Computed values

DFT (r2SCAN) run on Ag7ZnCr8Hf8S32 (Fmm2), (110) surface finished: work function = 4.7 eV
DFT (r2SCAN) run on Ni₅Ge₃ (C2/c), chlorine interstitial finished: relaxation volume Ω_rel of an interstitial chlorine atom = 26.8 Å³, Cl-induced change in net cell magnetic moment (one atom added) = 0.00 Bohr magnetons
r²SCAN+rVV10 run on NbBiO₄ (Pnna), (010) slab finished: E_surf = 0.9 J m⁻²
HSE06 with spin-orbit coupling run on Bi₂O₂Te (I4/mmm) finished: HSE06 separation of the Weyl nodes closest to the Fermi level = 0.00 Å⁻¹, log10 of the conduction electron concentration in cm⁻³ at 300 K (HSE06) = 18.5
DFT (r2SCAN) run on Ti₄O₅ (I4/m), (001) slab finished: work function = 2.0 eV
r²SCAN+rVV10 run on Y3AlS6 (Cmc21) finished: volumetric mass density = 3.57 g/cc, signed distance to the hull of all other phases (positive above) = -2 meV/atom, atomization energy per atom = 5.67 eV atom⁻¹
DFT (r2SCAN) run on InNaTe₂ (I4/mcm) finished: net magnetization = 0.0 μB/atom
DFT (r2SCAN) run on Bi₂Ca₂Sr₂O (I4/mmm) finished: r2SCAN electronic dielectric constant = 8.29